Computed values

We ran HISS on ZnMgGe2As4 (Pc) and found that its mean electron mass is 0.11 electron masses.

When Al6BAs7 (R3m) is calculated with r²SCAN+D3(BJ)-ATM, the mean electron mass is 0.13 electron masses.

When the sodium barium lanthanum bromide NaBaLaBr6 (P3) is calculated with HSE06 (remark: doubtful), the mean electron mass is 1.28 electron masses.

When LaBa2O3F (P4/nmm) is calculated with HSE06, the mean electron mass is 0.58 electron masses.

We ran HSE06 on Na4Br3I (Pm-3m) and found that its mean electron mass is 0.31 electron masses.

We ran rVV10 on the hafnium zirconium tin sulfide HfZrSn2S8 (Cm) (remark: doubtful) and found that its mean electron mass is 0.59 electron masses.

When the magnesium nickel oxide MgNiO2 (Pmmm) is calculated with AM05, the mean electron mass is 1.04 electron masses.

When ZrHf4S5Se5 (P3m1) is calculated with MS-PBEl, the mean electron mass is 0.63 electron masses.

When NaRb2TeH (P4/mmm) is calculated with r²SCAN, the mean electron mass is 0.43 electron masses.

When the calcium zinc oxide CaZn3O4 (R-3m) is calculated with r²SCAN, the mean electron mass is 0.27 electron masses.

We ran GGA-PBEsol on K4Sr4AsPBi2 (I4mm) and found that its mean electron mass is 0.18 electron masses.

When ZrLuSbO6 (P312) is calculated with vdW-DF2, the mean electron mass is 0.45 electron masses.